| Crystal | Symmetry | Functional | Elastic stiffness constant C45 [GPa] | Elastic stiffness constant C46 [GPa] | Elastic stiffness constant C56 [GPa] |
|---|---|---|---|---|---|
| Fe2P2O7 | No. 2 | r2SCAN+U | -9.3 | -6.3 | -8.5 |